Computed values

DFT-HSE06 run on monoclinic Rh₂In₅ (001) in C2/m, 14.3 Å film finished: calculated band gap = 0.0 eV
DFT-r2SCAN run on tetragonal Fe₅Co₃PtNi (110) in P4mm, 7.7 Å film finished: density of states N(E) averaged over approximately EF ± 0.2 eV = 0.584 states/eV per atom, spin polarization ratio near the Fermi energy = -44.29 %, maximum atom-resolved spin moment = 3.340 Bohr magnetons
HSE12 run on tetragonal Ra₂MgF₆ (100) in I4/mmm, 8.2 Å film (remark: doubtful: it includes the strain energy of another functional's geometry) finished: γ_surf = 0.4 J m⁻²
r2SCAN+rVV10+SOC run on In3AlP2Sb2 in Pm, Se substituting for P (next to 1 Al and 3 In), 1 in 8 (remark: doubtful: it includes the strain energy of another functional's geometry) finished: substitution energy E_sub = 0.4 eV
vdW-DF-cx run on monoclinic Ga₅Al₇ (100) in C2/m, 6.6 Å film (remark: doubtful) finished: density of states N(E) averaged over approximately EF ± 0.2 eV = 0.478 states/eV per atom
r2SCAN+SOC run on rhombohedral ordered Sn₀.₁Ge₀.₈Si₀.₁ in R3m finished: density of states N(E) averaged over approximately EF ± 0.4 eV = 0.038 states/eV per atom
DFT-r2SCAN run on TaNb2Ge6 in C222, Sn substituting for Ta, 1 in 4 finished: substitution energy E_sub = 4.2 eV
MACE-MPA-0 (machine-learned potential) run on orthorhombic Co₂FeIn in Immm finished: bulk elastic modulus = 170 GPa
PET-OMAD-S (machine-learned potential) run on rhombohedral Ga₇N₃SbAs₃ in R3 finished: Hill shear modulus = 50.90 GPa, VRH Young's modulus = 129.2 GPa, C11 = 173.5 GPa, C12 = 54.38 GPa, C13 = 48.11 GPa, C33 = 191.0 GPa
DFT (LDA) run on orthorhombic K₂PtSb₂ (100) in Cmcm, 10.3 Å film (remark: doubtful: it includes the strain energy of another functional's geometry) finished: γ_surf = 0.4 J m⁻²
DFT-r2SCAN run on monoclinic HfZrNiGeSi in Cm finished: density of states N(E) averaged over approximately EF ± 0.4 eV = 0.481 states/eV per atom, E_mix (ref. Hf₂NiGeSi and Zr₂NiGeSi, both C2/m) = 1.394 meV per atom
DFT-r2SCAN run on AgInSe2 in R-3m, Bi substituting for Se, 12.5% Bi finished: density of states N(E) averaged over approximately EF ± 0.4 eV = 0.303 states/eV per atom
DFT-HSE06 run on Ag7Al3 in Pmm2, (110) surface, 7.1 Å film finished: vacuum work function = 4.4 eV
DFT-PBEsol run on tetragonal Sr₂CuCrO₃S (100) in P4/nmm, 9.7 Å film finished: maximum atom-resolved spin moment = 2.342 Bohr magnetons
TM run on trigonal Sn₃Br₂I₄ in P-3m1, Sb substitutional on Sn (next to 3 Br and 3 I), 1 in 12 (remark: doubtful: the moment doesn't fit the electron count, so bands are partly filled on this k-mesh) finished: net spin magnetic moment per cell = 0.556 Bohr magnetons, maximum atom-resolved spin moment = 0.156 Bohr magnetons
DFT-r2SCAN run on trigonal BaLaPd₂P₂ (11-20) in P-3m1, 8.4 Å film finished: γ_surf = 1.1 J m⁻²
DFT-r2SCAN run on tetragonal SrPd₄Si₂ in P4₂/mnm finished: cell parameter a = 7.954 Å, unit cell dimension c = 3.755 Å
DFT-HSE06 run on orthorhombic La₂PtGe₃ in Pmm2, K substitutional on La (next to 8 Ge and 4 Pt), 1 in 8 finished: density of states N(E) averaged over approximately EF ± 0.4 eV = 0.304 states/eV per atom
r2SCAN+D3(BJ) run on monoclinic Sr₂Ga₃ in C2/c, Al substitutional on Ga (site 3 of 3), 1 in 18 finished: substitution energy E_sub = 0.6 eV
LDA (VWN) run on Y2CuAs2 in P63/mmc (remark: doubtful) finished: density of states N(E) averaged over approximately EF ± 0.2 eV = 0.356 states/eV per atom
DFT-PBEsol run on rhombohedral Y₈P₃Te₄Se in R-3m finished: density of states N(E) averaged over approximately EF ± 0.4 eV = 0.363 states/eV per atom
DFT-PBEsol run on Hf3Ti5Co4Au4 in Cm finished: density of states N(E) averaged over approximately EF ± 0.4 eV = 0.825 states/eV per atom, E_mix (ref. Hf₂CoAu and Ti₂CoAu, both P21/m) = 23.78 meV per atom
DFT (LDA) run on hexagonal Sc₄InGeC₂ in P-6m2 finished: density of states N(E) averaged over approximately EF ± 0.4 eV = 0.463 states/eV per atom
TM run on YSc2Pt9 in P4/mmm, neutral Sc vacancy, 24-atom cell finished: density of states N(E) averaged over approximately EF ± 0.4 eV = 0.772 states/eV per atom